{"compound": "AlN", "system": "(Li_Al + H_i) complex, charge 0, spin 1/2, about Cs symmetry, nucleus: Al with 4 N at 1.87 to 1.93 Å and 1 Li at 2.62 Å, 1.93 Å from the atom with the most spin", "method": "PBEsol on HSE06 geometries", "remark": "the isotropic part lacks core polarization", "a_iso(²⁷Al) [MHz]": -16.9, "²⁷Al anisotropic hyperfine constant b (A∥ = a + 2b) [MHz]": 0.97}